Ag4 Sb2 Sr1(0001) (R-3m), outermost layer Ag, subsurface Ag and Sb by r²SCAN → Ag surface-atom displacement along the outward normal, referenced to the slab center -0.43 angstrom
C3 Ga2 Ti5(0001) (R-3m), outermost layer Ga, subsurface Ti and C and, on the other side, outermost layer Ti, subsurface C by r²SCAN → average surface energy 2.29 J m-2, mean surface stress (f_xx + f_yy)/2 (tension positive) 1.8 N/m
Au1 Ge1 Tb1(10-12) (P63mc), outermost layer Ge, subsurface Au and 2 Tb by r²SCAN → E_vac − E_F 4.1 eV
ordered Mg0.5Zn0.5SiAs2(0 0 1) (I-4), outermost layer half a plane of As, subsurface ZnSi, from the bulk band edges by r²SCAN → electron affinity χ 4.1 eV